Calculated properties

[DFT (PBE)] intermetallic Ti3Co (space group Pm-3m) (remark: doubtful: the cell and its end members may not have kept one structure): ΔH_mix from the Fm-3m end members Ti and Co = -46.99 meV per atom